{"formula": "NiFe", "sg": "No. 221", "xc": "PET-OMat-S (machine-learned potential)", "relative energy E_rel (reference: P4mm structure) [meV per atom]": 116.6}
{"formula": "Ba2ZrTiO6", "sg": "No. 225", "xc": "PBEsol", "relative energy E_rel (reference: P4mm structure) [meV per atom]": -1.17}